Within r²SCAN with semicore states, an O atom (bonded to 2 In and 2 Ga at 1.87 to 2.26 Å) in amorphous InGaZnO4 (defect-free, quenched sample 8) (remark: such values missed their lab check; a learned potential made the glass) is found to have a nuclear quadrupole coupling constant C_Q of ¹⁷O of 1.75 MHz.